DFT results

When interstitial Zr in diamond cubic Si (Fd-3m) (charge +1, spin 3/2, about Td symmetry, nucleus: Si with 4 Si at 2.35 to 2.36 Å, 6.1 Å from the atom with the most spin, mean of 24 alike) is calculated with DD-PBE0 on HSE06 geometries (remark: the isotropic part lacks core polarization), the A_iso(²⁹Si) is -2.42 MHz and the anisotropic ²⁹Si hyperfine constant b (A∥ = a + 2b) is -0.29 MHz. When O on C's site next to a vacancy of Si in 4H-SiC (P63mc) (4H polytype, charge 0, spin 1, on the hexagonal site of C and the quasi-cubic site of Si, about Cs symmetry, nucleus: Si with 4 C at 1.82 to 1.90 Å, 1.82 Å from the atom with the most spin, mean of 2 alike, the lower in isotropic coupling's size of 2 such) is calculated with r2SCAN on HSE06 geometries (remark: the isotropic part lacks core polarization), the A_iso(²⁹Si) is 11.9 MHz and the anisotropic ²⁹Si hyperfine constant b (A∥ = a + 2b) is -0.37 MHz.